Si₂H₆* → SiH₃SiH₂* + H* on Rh(111) precovered with 1.3 hfac nm⁻² (1.57 nm² cell, hfac: hexafluoroacetylacetonate) was studied in harmonic transition-state theory on optB88-vdW//rev-vdW-DF2 (remark: the same calculation in rev-vdW-DF2 missed its lab check on clean surfaces' barriers; no saddle was found on the path; further bonds break past the saddle), where its base-10 logarithm of the per-site reverse rate constant in s⁻¹ at 300 °C and unit coverages equals -10.5 and its log₁₀ of the reaction probability per gas-surface collision at 300 °C, without blocking by the layer equals -0.2.
the reaction HCOOH* → HCO* + OH* on Ru(0001) precovered with 1.3 dmbd per nm² (1.59 nm² cell, dmbd: 2,3-dimethylbutadiene) was studied in harmonic transition-state theory on r2SCAN+rVV10//rev-vdW-DF2 (remark: the same calculation in rev-vdW-DF2 missed its lab check on clean surfaces' barriers; an adsorbed state may be short-lived), where its base-10 logarithm of the per-site reverse rate constant in s⁻¹ at 300 °C and unit coverages equals 6.6.
Within harmonic transition-state theory on RPBE//rev-vdW-DF2, the reaction SiH3CH3* → SiH2CH3* + H* on Si-terminated Mo3Si(110) precovered with 7.4 CH3 per nm² (1.35 nm² cell) (remark: the layer rearranges into a lower form than its reference; the layer has a lower arrangement that the search missed; the layer rearranges into a higher form than its reference, and a lower one may exist) is found to have a base-10 logarithm of the per-site reverse rate constant in s⁻¹ at 300 °C and unit coverages of 6.3.